Calculated properties

Compound	Symmetry	Functional	Energy cost of separating out lanthanum as the elemental solid [eV per La atom]
LaRuSi	P4/nmm, No. 129	r²SCAN	0.36